Computed values

crystal; symmetry; system; functional; remark; result
cubic Pt7Cu; Fm-3m; -; MACE-MPA-0 (machine-learned potential); -; heat of formation -0.1 eV/atom
rhombohedral Li7TaO6; R3; +1.5% shear deformation between [11-20] and [1-100]; DD-r2SCANH; -; calculated band gap E_g 7.6 eV
tetragonal LaY2O4I; P4/mmm; -; r²SCAN; -; heat of formation -3.5 eV/atom
trigonal Mn2GeCl6; P-31m; -; TASK; doubtful; effective mass of electrons 4.57 m₀
monoclinic Ba3Sr3Pb2SbGe3; C2; -; r²SCAN; -; volume 35 Å^3/atom
SrGeCl6; Fm-3m; -; HSE06; -; bulk modulus B 24 GPa
monoclinic Cs2Hg2Br2I3Cl; Pm; uniaxial strain ∥ [001]: +1.6%; PBEsol; -; "strain energy per atom 0.082 meV/atom; axial stress under uniaxial loading (tensile positive) 0.063 GPa"
YNiS3; Pnma; -2% biaxial strain in the (001) plane; PBEsol; -; calculated band gap E_g 0.0 eV
CaLaZn; I4mm; -0.8% uniaxial strain along [100]; r²SCAN; -; "cell length c 13.74 Å; ρ 4.427 g/cm^3; avg. NN distance r_NN 3.168 Å; shortest bond length from Zn to its first coordination sphere 3.164 Å; largest Zn–ligand distance in the first coordination shell 3.175 Å; strain averaged over the two transverse directions 0.203 %"
SrReTeO6; P312; -; MS-PBEl; -; volume 15 Å^3/atom
monoclinic Ta2ReS6; Cm; -; r2SCAN+D3(BJ); -; "density of states within about 0.2 eV of the Fermi energy 0.355 states/eV per atom; Voigt–Reuss–Hill shear modulus 38.01 GPa; VRH-averaged elastic modulus E 93.60 GPa; Poisson's ratio (Voigt–Reuss–Hill average) 0.231"
double perovskite Ba2MnWO6; -; -; r²SCAN; not the ground state; "Poisson's ratio (Voigt–Reuss–Hill average) 0.287; polycrystalline P-wave velocity 5.583 km s⁻¹; transverse elastic wave velocity in the polycrystal 3.050 km s⁻¹; Debye temperature (elastic) 421.6 K"